DFT results

[DFT-PBE] Li2NbBiO6 in R3, #146, titanium dopant on a niobium site, site fraction 1/4 (remark: doubtful): net spin moment of the cell = 0.999 μB
[DFT-r2SCAN] CdCr2Se4 in I4_1/amd, #141, arsenic dopant on a selenium site, site fraction 1/16: net spin moment of the cell = 23.02 μB, largest spin moment on one atom = 3.171 μB
[WC] Mg2In3AlO8 in R-3m, #166, neutral indium monovacancy, 28-atom simulation cell: net spin moment of the cell = 3 μB, largest spin moment on one atom = 0.432 μB
[DFT-PBE] cubic BaCl2 in Fm-3m, #225, neutral copper at an interstitial site, 24-atom simulation cell: net spin moment of the cell = 1 μB, largest spin moment on one atom = 0.216 μB
[DFT-PBE] rocksalt BaTe in Fm-3m, #225, neutral barium monovacancy, 32-atom simulation cell (remark: doubtful): net spin moment of the cell = 0.249 μB, largest spin moment on one atom = 0.016 μB
[DFT-PBE] SnO2 in Cmmm, #65, neutral tin monovacancy (site 2 of 2), biaxially strained by -2.4% in the (110) plane, cell of 24 atoms: net spin moment of the cell = 3.938 μB, largest spin moment on one atom = 0.557 μB
[DFT-PBE] MgGeN2 in R3m, neutral N interstitial, 28-atom cell: net spin moment of the cell = 1 μB, largest spin moment on one atom = 0.429 μB
[DFT-PBEsol] HfSnPtSe6 in P3m1, #156, titanium dopant on a tin site, site fraction 1/4: net spin moment of the cell = 0.001 μB, largest spin moment on one atom = 0.000 μB
[WC] In2AlAs3 in I-4m2, #119, neutral arsenic monovacancy (next to 4 In), 30-atom simulation cell (remark: doubtful: the moment doesn't fit the electron count, so bands are partly filled on this k-mesh): net spin moment of the cell = 0.743 μB, largest spin moment on one atom = 0.080 μB
[r²SCAN+rVV10] K2SbNbO6 in Pmm2, neutral Sb vacancy, 40-atom cell: net spin moment of the cell = 5 μB, largest spin moment on one atom = 0.726 μB
[DFT-r2SCAN] Sr2ZnN2 in I4/mmm, #139, bismuth dopant on a strontium site, site fraction 1/10: net spin moment of the cell = 1 μB, largest spin moment on one atom = 0.256 μB
[PBE+D3(BJ)] Hf3SSe5 in P3m1, neutral S vacancy, 63-atom cell (remark: doubtful: the moment doesn't fit the electron count, so bands are partly filled on this k-mesh): net spin moment of the cell = 0.526 μB, largest spin moment on one atom = 0.034 μB
[DFT-r2SCAN] BaTiO3 in Cmm2, #35, nitrogen dopant on an oxygen site (6-fold site), +2.4% biaxial strain in the (110) plane, 1/18 doping: net spin moment of the cell = 1 μB, largest spin moment on one atom = 0.625 μB
[DFT-PBE] KNaSbNbO6 in F-43m, neutral Na-on-Nb antisite, 40-atom cell (remark: doubtful: the moment doesn't fit the electron count, so bands are partly filled on this k-mesh): net spin moment of the cell = 2.675 μB, largest spin moment on one atom = 0.238 μB
[PBEsol+U] Rb3Cr2Cl9 in P63/mmc, neutral Cr interstitial, 28-atom cell: net spin moment of the cell = 18 μB, largest spin moment on one atom = 3.915 μB
[DFT-r2SCAN] Li2TaNbO6 in R3, #146, neutral lithium monovacancy (site 1 of 2), 40-atom simulation cell: net spin moment of the cell = 1 μB, largest spin moment on one atom = 0.143 μB
[DFT-PBEsol] YScAlN3 in P3m1, #156, zinc dopant on an aluminum site, site fraction 1/4 (remark: doubtful: the moment doesn't fit the electron count, so bands are partly filled on this k-mesh): net spin moment of the cell = 0.643 μB, largest spin moment on one atom = 0.061 μB
[DFT (LDA)] β-Si3N4, carbon dopant on a nitrogen site (site 2 of 2), site fraction 1/16: net spin moment of the cell = 1 μB, largest spin moment on one atom = 0.703 μB
[DFT-r2SCAN] CaCd2P2 in P-3m1, #164, silicon dopant on a phosphorus site, site fraction 1/12 (remark: doubtful): net spin moment of the cell = 0.011 μB, largest spin moment on one atom = 0.001 μB
[DFT-r2SCAN] MgZnO2 in P3m1, neutral Zn vacancy (site 3 of 3), 48-atom cell: net spin moment of the cell = 2 μB, largest spin moment on one atom = 0.276 μB
[PBEsol0] Si6Ge5Sn in P3m1, #156, neutral germanium self-interstitial, 36-atom simulation cell (remark: doubtful: the moment doesn't fit the electron count, so bands are partly filled on this k-mesh): net spin moment of the cell = 0.504 μB, largest spin moment on one atom = 0.042 μB
[DFT (LDA)] ScInAl2O6 in R3, #146, neutral indium monovacancy, 40-atom simulation cell: net spin moment of the cell = 3 μB, largest spin moment on one atom = 0.518 μB
[DFT (LDA)] 4H-ZnS, indium dopant on a zinc site (site 1 of 2), site fraction 1/16 (remark: doubtful: the moment doesn't fit the electron count, so bands are partly filled on this k-mesh): net spin moment of the cell = 0.666 μB, largest spin moment on one atom = 0.159 μB
[r²SCAN+rVV10] Cs4AgAu3O4 in Fmm2, #42, cobalt dopant on a gold site (site 1 of 2), site fraction 1/9: net spin moment of the cell = 2 μB, largest spin moment on one atom = 1.724 μB
[DFT (LDA)] In2SeS in P-6m2, #187, neutral indium monovacancy (next to 1 In and 3 S), 32-atom simulation cell (remark: doubtful): net spin moment of the cell = 0.318 μB, largest spin moment on one atom = 0.042 μB
[WC] SnGeSi2O8 in C2/m, #12, neutral silicon monovacancy, 36-atom simulation cell (remark: doubtful: the moment doesn't fit the electron count, so bands are partly filled on this k-mesh): net spin moment of the cell = 3.884 μB, largest spin moment on one atom = 0.587 μB
[vdW-DF] GeSi3O8 in C2/m, #12, boron dopant on a silicon site (site 2 of 2), site fraction 1/9 (remark: doubtful: the moment doesn't fit the electron count, so bands are partly filled on this k-mesh): net spin moment of the cell = 0.708 μB, largest spin moment on one atom = 0.202 μB
[DFT-r2SCAN] LiScCoH5 in P4/nmm, #129, hafnium dopant on a scandium site, site fraction 1/4 (remark: doubtful): net spin moment of the cell = 1 μB
[PBE+D3] α-CdSO4 in Pmn2_1, #31, indium dopant on a cadmium site, site fraction 1/4 (remark: doubtful): net spin moment of the cell = 0.322 μB, largest spin moment on one atom = 0.240 μB
[DFT-PBE] Ga2AlN3 in Cm, C substituting for N (site 3 of 6), 1 in 18 (remark: doubtful: the moment doesn't fit the electron count, so bands are partly filled on this k-mesh): net spin moment of the cell = 0.551 μB, largest spin moment on one atom = 0.117 μB
[DFT-r2SCAN] YSc2InN4 in I-4m2, #119, carbon dopant on a nitrogen site (next to 1 In, 3 Sc and 2 Y), site fraction 1/16 (remark: doubtful): net spin moment of the cell = 0.481 μB, largest spin moment on one atom = 0.178 μB
[DFT-PBE] BN in P-6m2, #187, neutral nitrogen monovacancy (site 2 of 2), 48-atom simulation cell: net spin moment of the cell = 1 μB, largest spin moment on one atom = 0.125 μB